Computed values

According to r²SCAN with HSE06 band edges, a substitutional vanadium impurity at the magnesium site in orthorhombic magnesium sulfate (#63) has a transition level above valence band (+2/+1) of 1.08 eV, a transition level below conduction band (+2/+1) of 6.71 eV, a transition level above valence band (+1/0) of 3.28 eV and a transition level below conduction band (+1/0) of 4.51 eV.